Calculated properties

gaseous LaEt2(OH)⁻, doublet, anion of: diethyl(hydroxo)lanthanum by ωB97X-D3(BJ) → highest Hirshfeld spin population on one ethyl ligand 0.06, integrated spin density on the OH ligand (Hirshfeld partitioning) 0.01